Calculated properties

Q: What does HSE06 give for CaLa2Fe3O9 (calcium lanthanum iron oxide) (Pnma)?
A: The largest sphere-integrated Fe moment magnitude is 3.96 Bohr magnetons.